Calculated properties

We ran rev-vdW-DF2 on the reaction CHC(O)CC(O)O* → CHC(O)CCO* + O* on Ir(100) (remark: not checked against measurements) and found that its reaction energy with each species adsorbed separately is 0.36 eV.
When an O atom (bonded to 2 In and 2 Zn; 3.60 Å from the defect) at an O vacancy (charge 0; the missing O was bonded to 1 In, 1 Ga and 2 Zn; nearest metals Ga at 1.3 Å, Zn at 1.8 Å, Zn at 1.9 Å, In at 2.4 Å and In at 3.3 Å) in amorphous 2:3:1 indium-gallium-zinc oxide is calculated with r²SCAN (remark: such values missed their lab check; a learned potential made the glass), the ¹⁷O C_Q is -2.21 MHz and the electric-field-gradient (EFG) asymmetry η is 0.82.